Computed values

## isolated Mn adatom on Pd(111) at an A step (square microfacet)
PBEsol results
relative energy of the lower-edge step site (terrace = 0): -0.924 eV